Simulation summary

When In3PAs2 (space group Imm2) is calculated with GFN1-xTB (tight binding), the lowest ω$_{opt}$(Γ) (< 0 if imaginary) is 26.33 cm-1.
We ran DFT-PBE on tetragonal HfZrSe$_4$ (space group I$\bar{4}$m2, tetragonal) (+3% strain along the [001] axis, no transverse cell relaxation) and found that its lowest ω$_{opt}$(Γ) (< 0 if imaginary) is -30.30 cm-1.
We ran DFT (LDA) on a 2D form of ScSbSTe$_2$ and found that its lowest ω$_{opt}$(Γ) (< 0 if imaginary) is 56.82 cm-1.
When wurtzite AlSb (space group P63mc) (-2.25% uniaxial strain along [0001]) is calculated with DFT (r2SCAN), the lowest ω$_{opt}$(Γ) (< 0 if imaginary) is 47.17 cm-1.
We ran bond-order (force field) on zinc-blende GaAs (under uniaxial strain of +2% in the [111] direction) and found that its lowest ω$_{opt}$(Γ) (< 0 if imaginary) is 300.6 cm-1.
When rhombohedral Ru$_4$GeSi$_3$ (space group R3, rhombohedral) is calculated with PET-MAD-S 1.6+D3(BJ) (machine-learned potential), the lowest ω$_{opt}$(Γ) (< 0 if imaginary) is 128.9 cm-1.
When hcp Au is calculated with DFT-PBE, the lowest ω$_{opt}$(Γ) (< 0 if imaginary) is 36.44 cm-1.
When MoSSe (space group P-6m2) is calculated with DFT (LDA), the lowest ω$_{opt}$(Γ) (< 0 if imaginary) is 32.54 cm-1.
We ran optB88-vdW on trigonal Se (space group P3$_2$21, trigonal) (under biaxial strain of +0.8% in the (0001) plane) and found that its lowest ω$_{opt}$(Γ) (< 0 if imaginary) is 113.4 cm-1.
We ran DFT-PBEsol on trigonal TiO$_2$ (space group P3$_2$21, trigonal) (under biaxial strain of +1.2% in the (11$\bar{2}$0) plane) and found that its lowest ω$_{opt}$(Γ) (< 0 if imaginary) is 37.39 cm-1, its mean clamped-ion dielectric constant is 3.671 and its zero-frequency electronic refractive index (directional average) is 1.916. Experiment gives unstrained TiO2 (phase not stated) a refractive index of 2.71. Experiment gives unstrained TiO2 (rutile, P42/mnm) an electronic permittivity of 7 (single crystal, direction not clearly stated).
When SiGe (space group R3m) (+2.4% biaxial strain in the (0001) plane, other dimensions held) is calculated with DFT-PBEsol, the lowest ω$_{opt}$(Γ) (< 0 if imaginary) is 89.64 cm-1.
We ran PET-OMat-S+D3(BJ) (machine-learned potential) on trigonal In$_3$GaSe$_3$S (space group P3m1, trigonal) (at 2 GPa) and found that its lowest ω$_{opt}$(Γ) (< 0 if imaginary) is 26.89 cm-1.